Simulation summary

According to TASK, an O vacancy with 2 of its neighboring O swapped for 2 N, near the a-ZrO2/a-Al2O3 interface (depth in a-Al2O3 = 0.1 Å, relative to interface 1) (remark: one site in one model; a metastable level in HSE06; the defect moves or rebonds away from this site; includes a wider rearrangement of the stack; the same calculation in HSE06 missed its lab check) has a (+1/0) charge transition level above the VBM of amorphous ZrO2 of 1.67 eV, a (0/-1) charge transition level above the VBM of amorphous ZrO2 of 4.02 eV and a (-1/-2) charge transition level above the VBM of amorphous ZrO2 of 3.96 eV.